First-principles data

Calculations on Ge2BiSbSe5 (Cm) with PBEsol (remark: doubtful: the cell and its end members may not have kept one structure) yield a ΔE<sub>mix</sub> vs. Cm Ge<sub>2</sub>Bi<sub>2</sub>Se<sub>5</sub> and Cm Ge<sub>2</sub>Sb<sub>2</sub>Se<sub>5</sub> of 1.556 meV/atom.